{"compound": "rock-salt TiC(001) / bcc W(110) junction", "system": "stack given from the bottom upwards, 5:7 matched surface cells, coherency strain up to 1.8%, azimuthal misorientation 9° between successive crystals' close-packed rows", "method": "LAK + Landauer transport", "remark": "the same calculation in r2SCAN missed its lab check on sharp joins of pure metals; an idealized interface", "resistance-area product [fΩ m²]": 7.93, "average interface reflection coefficient for electrons coming from the TiC below [%]": 67.7, "average reflection probability R for electrons incident from the upper W side [%]": 86.7, "G/A (Landauer) [×10¹⁵ S/m²]": 0.09738}
{"compound": "W-rich antiphase boundary on (0 0 1) with displacement vector 1/3[0 0 -1] in C11b WSi2", "method": "LAK + Landauer transport", "remark": "the same calculation in r2SCAN missed its lab check on pure metals' clean boundaries; sensitive to the cell, as the crystal has few channels", "resistance-area product [fΩ m²]": 13.8, "mean reflection coefficient for electrons [%]": 63.6, "G/A (Landauer) [×10¹⁵ S/m²]": 0.04617}
{"compound": "Σ11 (332)[1-10] symmetric tilt grain boundary in rock-salt ZrN", "method": "r²SCAN + Landauer transport", "remark": "this method missed its lab check on pure metals' clean boundaries; a lower structure may exist; may not be converged", "resistance-area product [fΩ m²]": 1.47, "mean reflection coefficient for electrons [%]": 63.0, "G/A (Landauer) [×10¹⁵ S/m²]": 0.4290}
{"compound": "Σ57 (445)[1-10] symmetric tilt grain boundary in fcc Ir", "method": "LAK + Landauer transport", "remark": "the same calculation in r2SCAN missed its lab check", "resistance-area product [fΩ m²]": 0.415, "mean reflection coefficient for electrons [%]": 43.8, "G/A (Landauer) [×10¹⁵ S/m²]": 1.054}
{"compound": "(202̄3)[12̄10] symmetric tilt GB in hcp Ti", "method": "PBEsol + Landauer transport", "remark": "the same calculation in r2SCAN missed its lab check; its magnetic state is unsure", "resistance-area product [fΩ m²]": 1.69, "mean reflection coefficient for electrons [%]": 52.6, "G/A (Landauer) [×10¹⁵ S/m²]": 0.3117}
{"compound": "Σ9 (221)[1-10] symmetric tilt grain boundary in CsCl-type IrAl", "method": "LAK + Landauer transport", "remark": "the same calculation in r2SCAN missed its lab check on pure metals' clean boundaries; may not be converged", "resistance-area product [fΩ m²]": 8.04, "mean reflection coefficient for electrons [%]": 69.4, "G/A (Landauer) [×10¹⁵ S/m²]": 0.08633}
{"compound": "fcc Cu(111) / bcc W(110) junction", "system": "stack given from the bottom upwards, 9:7 matched surface cells, coherency strain up to 1.3%, azimuthal misorientation 7° between successive crystals' close-packed rows", "method": "PBEsol+SOC + Landauer transport", "remark": "the same calculation in r2SCAN missed its lab check; an idealized interface", "resistance-area product [fΩ m²]": 2.96, "mean electron reflectivity seen from the lower Cu [%]": 78.0, "average reflection probability R for electrons incident from the upper W side [%]": 67.5, "G/A (Landauer) [×10¹⁵ S/m²]": 0.2456}
{"compound": "Cu(111)/Ru(101̄0) interface (fcc/hcp)", "system": "stack given from the bottom upwards, 10:5 matched surface cells, coherency strain up to 1.8%, azimuthal misorientation 19° between successive crystals' close-packed rows", "method": "PBEsol + Landauer transport", "remark": "the same calculation in r2SCAN missed its lab check; an idealized interface", "resistance-area product [fΩ m²]": 1.05, "mean electron reflectivity seen from the lower Cu [%]": 51.2, "average reflection probability R for electrons incident from the upper Ru side [%]": 62.0, "G/A (Landauer) [×10¹⁵ S/m²]": 0.5412}
{"compound": "bcc Mo(110) / L12 Al3Zr(111) junction", "system": "bottom → top, 12:3 surface cells, ε_max = 2.9%, close-packed rows ∥", "method": "r²SCAN + Landauer transport", "remark": "this method missed its lab check on sharp joins of pure metals; an idealized interface", "resistance-area product [fΩ m²]": 1.65, "mean electron reflectivity seen from the lower Mo [%]": 67.7, "mean R for electrons entering the interface from the upper Al₃Zr [%]": 52.5, "G/A (Landauer) [×10¹⁵ S/m²]": 0.3637}
{"compound": "Σ49 (853)[-111] symmetric tilt grain boundary in fcc Cu", "method": "r²SCAN + Landauer transport", "remark": "this method missed its lab check", "resistance-area product [fΩ m²]": 0.164, "mean reflection coefficient for electrons [%]": 15.8, "G/A (Landauer) [×10¹⁵ S/m²]": 0.9584}
{"compound": "body-centred cubic Mo(110) / melt-quenched MoO₃ / body-centred cubic Mo(110) structure with a MoO₃ thickness near 4 Å", "system": "min. energy over 3 small samples, stack read from bottom to top, orientation relationship: close-packed rows parallel", "method": "LAK + Landauer transport", "remark": "the same calculation in r2SCAN missed its lab check on sharp joins of pure metals; a learned potential made the glass; the film has reacted with the leads", "resistance-area product [fΩ m²]": 4.49, "mean reflection coefficient for electrons [%]": 83.4, "G/A (Landauer) [×10¹⁵ S/m²]": 0.1856}
{"compound": "the N-terminated rock-salt TaN(111) / bcc W(110) junction", "system": "listed from the bottom up, matched at 5:6 surface cells, strained by up to 1%, each crystal's close-packed rows turned from the last one's by 19°", "method": "PBEsol+SOC + Landauer transport", "remark": "the same calculation in r2SCAN missed its lab check on sharp joins of pure metals; an idealized interface", "resistance-area product [fΩ m²]": 2.09, "average interface reflection coefficient for electrons coming from the TaN below [%]": 79.3, "average reflection probability R for electrons incident from the upper W side [%]": 56.9, "G/A (Landauer) [×10¹⁵ S/m²]": 0.3258}